Computed values

[LDA] Pb2ZrTiO6 (Pmm2, no. 25), biaxial ε∥ = +2.4%, (010) plane (remark: doubtful): mean electron mass = 0.47 m_e
[GGA-PBE] LaY3O6 (R3, no. 146), biaxial ε∥ = +2.4%, (0001) plane: calculated band gap = 4.05 eV
[PET-OMAD-S (machine-learned potential)] zinc-blende SnGe: volume = 28.5 Å³/atom
[vdW-DF2] Cu3Au-type PtCu3: elastic constant C44 = 54.33 GPa, Poisson's ratio (Hill average) = 0.358, longitudinal speed of sound in a polycrystal = 3.873 km/s, transverse speed of sound in a polycrystal = 1.820 km/s, elastic Debye temperature = 251.1 K
[r²SCAN] Ni2NH (P-4m2, no. 115), P = 4 GPa: mean Fermi velocity = 1.784 10⁵ m/s
[GGA-PBEsol] CdNi3O4 (Pm-3m, no. 221), under uniaxial strain of +1% in the [111] direction: volume = 9.9 Å³/atom
[MACE-MPA-0 (machine-learned potential)] TaS2, 2D slab: mean in-plane Young's modulus of the sheet = 86.97 N/m
[PBE+D3(BJ)] Ga7CCl12 (R-3, no. 148): calculated band gap = 0.00 eV